Simulation summary

SrAl4, (100) film, about 9 Å thick by PBE+D4 => work function Φ 3.88 eV
Zr$_{6}$CN$_{3}$ (space group R3, #146), substitutional S impurity at the N site (site 3 of 3), site fraction 1/9 by DFT (PBE) => DOS near E$_{F}$ (about ±0.4 eV) 0.528 states/eV per atom
tin carbide SnC (space group P6$_{3}$mc, #186), substitutional B impurity at the C site (site 2 of 3), site fraction 1/18 by DFT (r2SCAN) => a 3.577 angstrom, c lattice constant 17.55 angstrom, mean distance between the dopant and its 4 nearest neighbours 2.213 angstrom, change in cell volume per atom 0.812 %
CsCl-type AgCd, neutral missing Cd atom, 32-atom host supercell, Ag-rich regime by DFT (PBEsol) => formation energy E$_{f}$ 1.02 eV